Simulation summary

formula & system & method & remark & result \\
\hline
AbA-CaC-AbA polytype of 3-layer MoS2 & sites lettered from the bottom, anions in capitals & DFT (LDA) & not checked against measurements & calculated E_gap 0.95 eV \\
NH3 on bare h-La2O3(0001) & coverage 0.83 per nm², intact & r2SCAN+rVV10 & - & E_def,surf 0.04 eV; deformation energy of the adsorbate 0.01 eV; adsorbate-slab interaction energy, excluding deformation energies -0.73 eV; nonlocal correlation contribution to the adsorption energy (dispersion) -0.11 eV; ΔZPE_ads 0.07 eV; maximum harmonic frequency of the adsorbate 3597 cm^-1 \\